amorphous Al<sub>2</sub>O<sub>3</sub> surface with an OH density of 7.2 nm⁻², MoOCl4 adsorbed on a full inhibitor layer of ethanol (bound by EtOH + OH* → C2H5O* + H2O; 5.4 per nm²), less one molecule per cell,, 1.11 nm² cell by r2SCAN+rVV10 (remark: not checked against measurements; one patch of a glass that a learned potential made; the slab has a lower form) → molecular adsorption energy (negative if bound) -0.87 eV
bare Cu(111) surface, CF3C2H4SH adsorbed, 0.88 nm² cell by rev-vdW-DF2//r2SCAN+rVV10 (remark: this method missed its lab check on desorption) → molecular adsorption energy (negative if bound) -0.74 eV
TiN (100), bare, tricarbonyl(trimethylenemethane)ruthenium adsorbed on a full inhibitor layer of trichloro(propyl)silane (bound by Si(nPr)Cl3 → SiC3H7Cl2* + Cl*; 1.7 per nm²), less one molecule per cell,, 1.78 nm² cell by optB88-vdW//r2SCAN+rVV10 (remark: not checked against measurements; its electronic state is in doubt) → molecular adsorption energy (negative if bound) -1.31 eV
bare Ru(0001), methoxo(methyl)bis(methylcyclopentadienyl)hafnium adsorbed on a full inhibitor layer of (dimethylamino)trimethylsilane (bound by SiMe3(NMe2) → SiC5H14N* + ½ H2; 1.9 per nm²), less one molecule per cell,, 1.57 nm² cell by r2SCAN+rVV10 (remark: not checked against measurements) → molecular adsorption energy (negative if bound) -1.41 eV
methylated amorphous SiO2 (a model of SiOCH), with 2.8 Si-CH3 and 1.4 OH per nm², bis(ethylcyclopentadienyl)ruthenium adsorbed, 1.45 nm² cell by ωB97M-V//r2SCAN+rVV10 (remark: not checked against measurements; one patch of a glass that a learned potential made; the slab may have a lower form) → molecular adsorption energy (negative if bound) -0.90 eV
bare Mo(110) surface, butylphosphonic acid adsorbed, 1.12 nm² cell by RPBE//r2SCAN+rVV10 (remark: not checked against measurements) → molecular adsorption energy (negative if bound) -0.33 eV
amorphous Si<sub>3</sub>N<sub>4</sub> surface with 4.3 NH<sub>2</sub> nm⁻² and 4.3 NH nm⁻², tetrakis(dimethylamido)hafnium adsorbed on a full inhibitor layer of trichloro(propyl)silane (bound by Si(nPr)Cl3 + H* → SiC3H7Cl2* + HCl; 2.6 per nm²), less one molecule per cell,, 1.16 nm² cell by ωB97M-V//r2SCAN+rVV10 (remark: not checked against measurements; a better pose may have been missed; one patch of a glass that a learned potential made; the slab has a lower form) → molecular adsorption energy (negative if bound) -0.72 eV
bare W(110) surface, MoCl5 adsorbed on a full inhibitor layer of p-toluidine (bound by toluidine → C7H8N* + ½ H2; 2.0 per nm²), less one molecule per cell,, 1.48 nm² cell by rev-vdW-DF2//r2SCAN+rVV10 (remark: not checked against measurements) → molecular adsorption energy (negative if bound) -7.07 eV
amorphous HfO2 with 6.7 OH per nm², dimethylbis(methylcyclopentadienyl)hafnium adsorbed on a full inhibitor layer of aniline (bound by aniline + OH* → C6H6N* + H2O; 4.2 per nm²), 1.19 nm² cell by optB88-vdW//r2SCAN+rVV10 (remark: not checked against measurements; crowded by its periodic images; one patch of a glass that a learned potential made) → molecular adsorption energy (negative if bound) -0.96 eV
pristine C54-TiSi<sub>2</sub>(001), tetrakis(dimethylamido)hafnium adsorbed on a full inhibitor layer of (dimethylamino)trimethylsilane (bound by SiMe3(NMe2) → SiC3H9* + C2H6N*; 1.3 per nm²), less one molecule per cell,, 1.57 nm² cell by r2SCAN+rVV10 (remark: not checked against measurements; the inhibitors move aside, over an unknown barrier; the slab has a lower form) → molecular adsorption energy (negative if bound) -2.94 eV
amorphous TiO<sub>2</sub> with 4.1 OH per nm² plus the O-MoCl<sub>4</sub>* groups left by O-H* + MoCl<sub>5</sub> → O-MoCl<sub>4</sub>* + HCl, H2 adsorbed, 1.46 nm² cell by r2SCAN+rVV10 (remark: not checked against measurements; one patch of a glass that a learned potential made) → molecular adsorption energy (negative if bound) -0.12 eV
amorphous MoO<sub>3</sub> with an OH density of 4.1 nm⁻², as a model of native Mo oxide, bis(ethylcyclopentadienyl)ruthenium adsorbed, 1.46 nm² cell by optB88-vdW//r2SCAN+rVV10 (remark: not checked against measurements; an electron probably moves on adsorption; its electronic state is in doubt; one patch of a glass that a learned potential made; the adsorbed molecule is an ion) → molecular adsorption energy (negative if bound) -1.64 eV